Q: What does PBEsol give for Ti7GaN2 [Fm-3m, no. 225] (remark: doubtful: the average over energy may be far from the value at the Fermi level itself, and can even change the other way)?
A: The density of electronic states g(E) within roughly 0.4 eV on either side of the Fermi level is 0.869 states/eV per atom.

Q: What does LDA give for BaIrP [P213, no. 198]?
A: The density of electronic states g(E) within roughly 0.4 eV on either side of the Fermi level is 0.299 states/eV per atom.

Q: What does PBEsol give for Ru_Ti in Heusler TiCo2Al [Fm-3m, no. 225] (site fraction 1/8)?
A: The density of electronic states g(E) within roughly 0.4 eV on either side of the Fermi level is 0.626 states/eV per atom, the spin polarization ratio near the Fermi energy is 15.27 %, the total spin magnetic moment of the cell is 11.12 μB and the maximum site-projected spin moment is 1.161 μB.

Task: estimate the r2SCAN result for v_O[0] (next to 1 Fe, 4 Mg and 1 V) in Mg6VFeO8 [P4/mmm, no. 123] (32 atoms/cell) (remark: doubtful: the run may have ended in a false, metastable or unconverged electronic or spin state).
Answer: density of electronic states g(E) within roughly 0.4 eV on either side of the Fermi level 0.233 states/eV per atom, spin polarization ratio near the Fermi energy -11.02 %, total spin magnetic moment of the cell 13.37 μB and maximum site-projected spin moment 3.520 μB

Q: What does PBEsol give for V_Mg[0] in Mg2Rh5CoB2 [P4/mbm, no. 127] (40 atoms/cell)?
A: The density of electronic states g(E) within roughly 0.4 eV on either side of the Fermi level is 0.613 states/eV per atom, the spin polarization ratio near the Fermi energy is -31.13 %, the total spin magnetic moment of the cell is 10.94 μB and the maximum site-projected spin moment is 2.039 μB.

Task: estimate the PBEsol result for Sr4Pt2Cu6PbAs7 [Cm, no. 8] (intermediate pair configuration).
Answer: density of electronic states g(E) within roughly 0.4 eV on either side of the Fermi level 0.359 states/eV per atom

Q: What does r²SCAN-L give for MoWIr4Al2 [P4/mmm]?
A: The density of electronic states g(E) within roughly 0.4 eV on either side of the Fermi level is 0.348 states/eV per atom.

Task: estimate the PBEsol result for RhMnNi2Se8 [C2/m, no. 12] (remark: not the ground state).
Answer: density of electronic states g(E) within roughly 0.4 eV on either side of the Fermi level 0.471 states/eV per atom, spin polarization ratio near the Fermi energy -4.25 % and maximum site-projected spin moment 3.231 μB

Task: estimate the r2SCAN result for Zr substituting for Ta (next to 5 Al, 7 Cu, 3 Ta and 1 W) in Ta3WCu4Al4 [Cm] (16.7% Zr) (remark: doubtful: the average over energy may be far from the value at the Fermi level itself, and can even change the other way).
Answer: density of electronic states g(E) within roughly 0.4 eV on either side of the Fermi level 0.476 states/eV per atom

Task: estimate the HSE03 result for a neutral Zr vacancy (14-fold site) in Zr3PtN [Cmcm] (30-atom cell).
Answer: density of electronic states g(E) within roughly 0.4 eV on either side of the Fermi level 0.535 states/eV per atom

Q: What does HISS give for Ti7Ni6 [R-3m, no. 166]?
A: The density of electronic states g(E) within roughly 0.4 eV on either side of the Fermi level is 0.820 states/eV per atom.

Q: What does LDA give for a neutral Bi vacancy in Au2Ag2SnBi [I4mm] (30-atom cell)?
A: The density of electronic states g(E) within roughly 0.4 eV on either side of the Fermi level is 0.354 states/eV per atom.

Q: What does HSEsol give for H_O in rutile-type RuO2 (site fraction 1/16)?
A: The density of electronic states g(E) within roughly 0.4 eV on either side of the Fermi level is 0.251 states/eV per atom.

Q: What does optPBE-vdW give for Mg_Ag (next to 6 Al and 3 Y) in YAgAl [P31m, no. 157] (site fraction 1/9)?
A: The density of electronic states g(E) within roughly 0.4 eV on either side of the Fermi level is 0.592 states/eV per atom.

Q: What does PBEsol give for NbIn [I4/mmm, no. 139]?
A: The density of electronic states g(E) within roughly 0.4 eV on either side of the Fermi level is 0.627 states/eV per atom.

Q: What does TASK give for Hf3TiSe5Te3 [P3m1, no. 156]?
A: The density of electronic states g(E) within roughly 0.4 eV on either side of the Fermi level is 0.225 states/eV per atom.

Q: What does r²SCAN+SOC give for H_i[0] in Be12Au [I4/mmm, no. 139] (52 atoms/cell)?
A: The density of electronic states g(E) within roughly 0.4 eV on either side of the Fermi level is 0.211 states/eV per atom.

Q: What does r²SCAN+rVV10 give for Cu_Fe in Mn3FeP2 [Pm, no. 6] (site fraction 1/4) (remark: doubtful: the run may have ended in a false, metastable or unconverged electronic or spin state)?
A: The density of electronic states g(E) within roughly 0.4 eV on either side of the Fermi level is 0.601 states/eV per atom, the spin polarization ratio near the Fermi energy is 0.65 % and the total spin magnetic moment of the cell is 10.38 μB.

Q: What does HSE06 give for Nb_Pd[0] in NbFe4Pd [F-43m, no. 216] (24 atoms/cell)?
A: The density of electronic states g(E) within roughly 0.4 eV on either side of the Fermi level is 0.587 states/eV per atom, the spin polarization ratio near the Fermi energy is -20.38 %, the total spin magnetic moment of the cell is 37.85 μB and the maximum site-projected spin moment is 2.948 μB.

Task: estimate the HSE03 result for WTiMo2S8 [Pmm2].
Answer: density of electronic states g(E) within roughly 0.4 eV on either side of the Fermi level 0.209 states/eV per atom

Q: What does TASK give for a neutral C vacancy (site 3 of 5) in Zr3TiMoC5 [Cm] (30-atom cell)?
A: The density of electronic states g(E) within roughly 0.4 eV on either side of the Fermi level is 0.240 states/eV per atom.

Task: estimate the HSE06 result for a neutral Ge vacancy in a sheet of NbGeTe4 (36-atom cell).
Answer: density of electronic states g(E) within roughly 0.4 eV on either side of the Fermi level 0.272 states/eV per atom

Task: estimate the HISS result for Ta substituting for Hf in HfZrN2 [P-6m2] (25% Ta).
Answer: density of electronic states g(E) within roughly 0.4 eV on either side of the Fermi level 0.210 states/eV per atom

Task: estimate the PBEsol result for Co_Ni (site 1 of 2) in Ni3AgAl4 [P4/mmm, no. 123] (site fraction 1/12).
Answer: density of electronic states g(E) within roughly 0.4 eV on either side of the Fermi level 0.394 states/eV per atom